First-principles data

PET-OMAD-S (machine-learned potential) predicts that a Zn-on-Pd substitution (site 2 of 7) in Pd13 Pt3 (Amm2, No. 38) (substitution level 1/26) has a ΔE_sub of -1.37 eV. HSE06 gives Au2 Cr1 Pd1 (P4/mmm, No. 123) a density of states within about 0.4 eV of the Fermi energy of 0.320 states/eV per atom, a DOS spin polarization near EF of 55.59 %, a GH of 46.36 GPa, an aggregate Young's modulus Y (VRH) of 124.9 GPa, an elastic constant C11 of 177.0 GPa and an elastic constant C12 of 115.8 GPa. PBEsol predicts that SnSeTe (Pnma) has an E_f of -0.21 eV atom⁻¹. r2SCAN gives the (100) face of Fe3 Ir8 (C2/m, No. 12) (8.1 Å thick layer) (remark: doubtful) a work function φ of 5.03 eV.